Simulation summary

[a search for hops corrected in HSE06 (with a learned potential, which alone relaxed some or all structures)] A-site-ordered perovskite Sn4Cu3SrO12 (remark: here with no correction for the supercell's size): migration barrier for O by vacancies along the easiest path, by HSE06 = 0.94 eV
[a search for hops corrected in HSE06 (with a learned potential, which alone relaxed some or all structures)] ordered Hf0.5Ti0.5O2 in P21212 (remark: here with no correction for the supercell's size): migration barrier for O by vacancies along the easiest path, by HSE06 = 1.30 eV
[HSE06 (on a learned potential's structures, which DFT didn't relax again where its forces were small, with any size correction from that potential's own relaxations, and in HSE06's lattice)] Mg2VO3 in P-3m1: migration barrier for O by vacancies along the easiest path, by HSE06 = 3.46 eV
[HSE06 (on a learned potential's structures, which DFT didn't relax again where its forces were small, with any size correction from that potential's own relaxations, and in HSE06's lattice)] MgAs2O6 in P-31m, ion: O, by: vacancy, directions: 1 (remark: here with no correction for the supercell's size): migration barrier for O by vacancies along the easiest path, by HSE06 = 1.28 eV
[a search for hops corrected in HSE06 (with a learned potential, which alone relaxed some or all structures)] CaCu3Sn4O12 in Im-3, ion: O, by: vacancy, directions: 1 (remark: here with no correction for the supercell's size): migration barrier for O by vacancies along the easiest path, by HSE06 = 0.78 eV
[HSE06 (on a learned potential's structures, which DFT didn't relax again where its forces were small, with any size correction from that potential's own relaxations, and in HSE06's lattice)] NiMg3O4 in Pm-3m (remark: here with no correction for the supercell's size): migration barrier for O by vacancies along the easiest path, by HSE06 = 2.36 eV
[a search for hops corrected in HSE06 (with a learned potential, which alone relaxed some or all structures)] Mn3Ba4O10 in Cmce: migration barrier for O by vacancies along the easiest path, by HSE06 = 0.49 eV
[a search for hops corrected in HSE06 (with a learned potential, which alone relaxed some or all structures)] Li2Mn3O7 in P-1, ion: O, by: vacancy, directions: 1 (remark: here with no correction for the supercell's size): migration barrier for O by vacancies along the easiest path, by HSE06 = 2.06 eV
[HSE06 (on a learned potential's structures, which DFT didn't relax again where its forces were small, with any size correction from that potential's own relaxations, and in HSE06's lattice)] low-temperature tetragonal NiLa2O4 (remark: here with no correction for the supercell's size): migration barrier for O by vacancies along the easiest path, by HSE06 = 0.78 eV
[a search for hops corrected in HSE06 (with a learned potential, which alone relaxed some or all structures)] delafossite FeCuO2, ion: O, by: vacancy, directions: 1 (remark: here with no correction for the supercell's size): migration barrier for O by vacancies along the easiest path, by HSE06 = 0.60 eV
[a search for hops corrected in HSE06 (with a learned potential, which alone relaxed some or all structures)] orthorhombic perovskite NbKO3 (remark: here with no correction for the supercell's size): migration barrier for O by vacancies along the easiest path, by HSE06 = 0.50 eV
[HSE06 (on a learned potential's structures, which DFT didn't relax again where its forces were small, with any size correction from that potential's own relaxations, and in HSE06's lattice)] MgFe2O4 in Fd-3m (remark: here with no correction for the supercell's size): migration barrier for O by vacancies along the easiest path, by HSE06 = 0.97 eV